CH₃C(CH₃)N on η2-CuAl(001), Al/Cu termination, axes chosen so that b < c < a by RPBE//rev-vdW-DF2 (remark: the same calculation in rev-vdW-DF2 missed its lab check) → formation energy referenced to gas-phase CH₄, NH₃ and H₂ 2.57 eV
O vacancy near the interface of amorphous Al₂O₃ on monolayer MoS₂, 3.8 Å from interface 2 on the amorphous Al₂O₃ side, site bound to 3 Al, Fermi energy at the valence band edge of the MoS₂ monolayer, chemical potential from molecular O₂ by HSE06+D3(BJ) (remark: one site in one model; a nearby site is lower; a lower state of another sort isn't counted; not converged with the cell's size; a lower structure may be missing; not checked against measurements) → E_form(q = +2) 2.11 eV
near-interface oxygen interstitial in SiO₂/4H-SiC(11̄00), 0.1 Å deep in a-SiO₂ from interface 2, 3 Si bonded in charge state +2, 2 Si bonded in charge state -2, E_F = VBM of 4H-SiC, O₂-molecule chemical potential by DFT (r2SCAN) (remark: one site in one model; not checked against measurements) → E_form(q = 0) -1.35 eV
SiH3SiHSiH3 adsorbed on Si-terminated PtSi(011) (axes b < a < c) precovered with 3.8 CH2CHCH2 per nm², A = 1.58 nm² by optB88-vdW//rev-vdW-DF2 (remark: the same calculation in rev-vdW-DF2 missed its lab check on clean surfaces) → formation energy w.r.t. SiH₄(g) + H₂(g) -0.79 eV, change in adsorbate binding energy from the clean surface (positive = weakened, negative = strengthened) 0.39 eV